Within rev-vdW-DF2, Ta((CH3)3CNH2)(NH) adsorbed on N-terminated ε-TaN(10-11) is found to have a shortest bond from adsorbate Ta to surface N of 2.10 Å, a shortest bond from adsorbate Ta to surface Ta of 2.69 Å, a shortest bond from adsorbate N to surface Ta of 2.17 Å, a C-C bond length within the adsorbate of 1.53 Å, a longest Ta-N bond length within the adsorbate of 2.27 Å and a C-N bond length within the adsorbate of 1.50 Å.